{"compound": "Ag2Pd3Ba", "space_group": "P6/mmm, no. 191", "method": "r²SCAN", "maximum phonon energy [meV]": 27}
{"compound": "filled skutterudite Pt4SrGe12", "method": "PBEsol + SOC", "maximum phonon energy [meV]": 28}